a single Cr adatom at a densely packed step edge of W(110) was studied in r²SCAN+rVV10 (remark: this method missed its lab check on barriers; functionals disagree on its spin; the slab's magnetism may be an artefact), where its hopping activation energy on the upper side of the step, on the terrace equals 0.408 eV, its ledge diffusion barrier, hopping at the foot of the step equals 0.369 eV, its Ea for step descent by hopping (initial state at the upper step edge) equals 0.813 eV and its Ehrlich–Schwoebel barrier for hopping (step-descent saddle energy minus terrace saddle energy) equals 0.599 eV.
Within HSE06 on r²SCAN geometries, a Zn atom (neighbours O at 1.95, 1.95, 2.01 and 2.08 Å; nearest metal Zn at 3.18 Å; 2.48 Å from the defect) at interstitial H (charge +1; as a hydroxyl; nearest metals Zn at 2.5 Å, Zn at 2.5 Å, Ga at 2.5 Å, In at 2.7 Å and In at 3.2 Å) in amorphous InGaZnO_x (In/Ga/Zn molar ratio 2/1/2) (remark: such values missed their lab check; a learned potential made the glass) is found to have a ⁶⁷Zn quadrupolar coupling constant C_Q of -23.1 MHz and an EFG asymmetry parameter η of 0.40.